Simulation summary

Q: What does MS-PBEl give for LaTi2Zn (space group P4/mmm) (remark: doubtful)?
A: The density of states within about 0.2 eV of the Fermi level is 0.819 states/eV per atom.

Task: estimate the HSE06 result for CsCl-type LiPd (+2% biaxial strain parallel to (111)).
Answer: density of states within about 0.2 eV of the Fermi level 0.165 states/eV per atom, mean Fermi velocity 13.79 10⁵ m/s, energy relative to the unstrained cell 4.025 meV/atom and mean in-plane stress, positive in tension 2.567 GPa

Task: estimate the HSEsol result for BaPd2Ga (space group R-3m).
Answer: density of states within about 0.2 eV of the Fermi level 0.358 states/eV per atom and mean Fermi velocity 5.928 10⁵ m/s

Q: What does LDA give for Li2RhIn (space group F-43m)?
A: The density of states within about 0.2 eV of the Fermi level is 0.344 states/eV per atom and the mean Fermi velocity is 7.704 10⁵ m/s.

Task: estimate the r2SCAN result for W6PtAl (space group Pm-3).
Answer: density of states within about 0.2 eV of the Fermi level 0.389 states/eV per atom

Task: estimate the r²SCAN+SOC result for Zr2RuSi2 (space group Immm) (-0.5% uniaxial strain along [001]).
Answer: density of states within about 0.2 eV of the Fermi level 0.517 states/eV per atom, energy relative to the unstrained cell 0.373 meV/atom and uniaxial stress, positive in tension -1.454 GPa

Q: What does LAK give for HfMo2C3 (space group P-3m1)?
A: The density of states within about 0.2 eV of the Fermi level is 0.516 states/eV per atom.

Task: estimate the HSE06 result for La3CaMg2 (space group P4/mmm).
Answer: density of states within about 0.2 eV of the Fermi level 0.691 states/eV per atom

Task: estimate the MS0 result for TiNb3C3 (space group R3m).
Answer: density of states within about 0.2 eV of the Fermi level 0.543 states/eV per atom

Q: What does HSE06 give for Mg2GaSi (space group Amm2) (uniaxial strain ∥ [100]: -1.5%)?
A: The density of states within about 0.2 eV of the Fermi level is 0.155 states/eV per atom, the mean Fermi velocity is 10.49 10⁵ m/s, the energy relative to the unstrained cell is 1.617 meV/atom and the uniaxial stress, positive in tension is -1.885 GPa.

Q: What does r2SCAN give for Sc2Co2MnRuGe4 (space group C222) (remark: not the ground state)?
A: The density of states within about 0.2 eV of the Fermi level is 0.567 states/eV per atom, the spin polarisation near the Fermi level is 9.94 % and the largest spin moment on one atom is 3.305 μB.

Q: What does optB86b-vdW give for V2CGe (space group R-3m)?
A: The density of states within about 0.2 eV of the Fermi level is 0.962 states/eV per atom and the mean Fermi velocity is 3.190 10⁵ m/s.

Q: What does LDA give for TiTa2C3 (space group Immm)?
A: The density of states within about 0.2 eV of the Fermi level is 0.299 states/eV per atom.

Q: What does r²SCAN+SOC give for Cd4SnSe5 (space group I4/mmm)?
A: The density of states within about 0.2 eV of the Fermi level is 0.119 states/eV per atom.

Q: What does PBEsol give for ZrNbAs (space group I4/mmm) (on the lattice of ZrNbSb)?
A: The density of states within about 0.2 eV of the Fermi level is 0.578 states/eV per atom.

Q: What does r2SCAN give for HfFeNiSi2 (space group I-4m2) (-2.4% uniaxial deformation along [001], cell otherwise fixed)?
A: The density of states within about 0.2 eV of the Fermi level is 0.506 states/eV per atom, the energy relative to the unstrained cell is 8.942 meV/atom and the uniaxial stress, positive in tension is -8.977 GPa.

Task: estimate the r2SCAN result for MnCoGa (space group I4mm).
Answer: density of states within about 0.2 eV of the Fermi level 0.177 states/eV per atom, mean Fermi velocity 9.299 10⁵ m/s, spin polarisation near the Fermi level 91.34 %, shear modulus (Hill average) 72.42 GPa, Young's modulus (Hill average) 188.2 GPa and elastic constant C11 211.4 GPa

Q: What does HISS give for Ni2AlSi2 (space group P-3m1)?
A: The density of states within about 0.2 eV of the Fermi level is 0.185 states/eV per atom.

Q: What does PBEsol give for Mg4Zn2In (space group R-3m) (on the lattice of Mg4Au2In)?
A: The density of states within about 0.2 eV of the Fermi level is 0.376 states/eV per atom.

Q: What does r2SCAN give for phi-AgIn2 (space group I4/mcm)?
A: The density of states within about 0.2 eV of the Fermi level is 0.380 states/eV per atom.

Task: estimate the WC result for Ta2Nb2GeSi (space group P4mm).
Answer: density of states within about 0.2 eV of the Fermi level 0.508 states/eV per atom

Task: estimate the r2SCAN result for V5Ni (space group P2/m) (+0.5% biaxial strain in the (001) plane).
Answer: density of states within about 0.2 eV of the Fermi level 1.192 states/eV per atom

Q: What does LDA give for ZrCuIn (space group P63mc)?
A: The density of states within about 0.2 eV of the Fermi level is 0.306 states/eV per atom.

Task: estimate the r2SCAN result for CoPt2Ni (space group P4/mmm).
Answer: density of states within about 0.2 eV of the Fermi level 0.752 states/eV per atom, mean Fermi velocity 4.090 10⁵ m/s, spin polarisation near the Fermi level -58.91 % and largest spin moment on one atom 2.220 μB

Task: estimate the MS-PBEl result for CaAg2Sn3 (space group P6/mmm) (at the lattice parameters of BaAg2Sn3).
Answer: density of states within about 0.2 eV of the Fermi level 0.396 states/eV per atom

Q: What does PBEsol give for HfNb2TiC4 (space group P2/m)?
A: The density of states within about 0.2 eV of the Fermi level is 0.312 states/eV per atom, the shear modulus (Hill average) is 207.2 GPa, the Young's modulus (Hill average) is 501.1 GPa, the Poisson's ratio (Hill average) is 0.209, the longitudinal speed of sound in a polycrystal is 8.073 km/s and the transverse speed of sound in a polycrystal is 4.894 km/s.

Task: estimate the r²SCAN+rVV10 result for χ-WCo3.
Answer: density of states within about 0.2 eV of the Fermi level 0.605 states/eV per atom, spin polarisation near the Fermi level 18.88 % and largest spin moment on one atom 0.698 μB

Task: estimate the HSE12+SOC result for WV3N4 (space group Cmm2).
Answer: density of states within about 0.2 eV of the Fermi level 0.157 states/eV per atom

Task: estimate the HSE06 result for Zr2As (space group I4/mmm) (on the lattice of Ti2As).
Answer: density of states within about 0.2 eV of the Fermi level 0.380 states/eV per atom

Task: estimate the PBEsol result for AgSc2Au (space group Fm-3m) (at the lattice parameters of MgSc2Au).
Answer: density of states within about 0.2 eV of the Fermi level 0.818 states/eV per atom, mean Fermi velocity 4.048 10⁵ m/s, Drude plasma energy (mean over directions) 4.420 eV and resistivity times mean free path, ρλ (mean over directions) 12.06 10⁻¹⁶ Ω m²

Q: What does SOGGA give for HfPt (space group P4/nmm)?
A: The density of states within about 0.2 eV of the Fermi level is 0.874 states/eV per atom and the mean Fermi velocity is 3.642 10⁵ m/s.

Q: What does PBEsol give for Z-phase TaCrN (space group P4/nmm)?
A: The density of states within about 0.2 eV of the Fermi level is 0.354 states/eV per atom.